Computed values

r²SCAN+rVV10 run on AsH3 adsorbed on amorphous SiO2 with 4.1 OH per nm², coverage 0.69 per nm², intact (remark: one small patch, and a learned potential made the glass; the surface is metastable, as it has a lower form) finished: shortest nonbonded As···H distance between adsorbate As and surface H = 2.42 Å, maximum change in As–H bond length upon adsorption = -0.012 Å
r²SCAN+rVV10 run on AsH3 adsorbed on Si(100)-(2×1), with one H on each dimer atom, coverage 0.85 per nm², intact finished: shortest nonbonded As···H distance between adsorbate As and surface H = 2.96 Å, maximum change in As–H bond length upon adsorption = 0.004 Å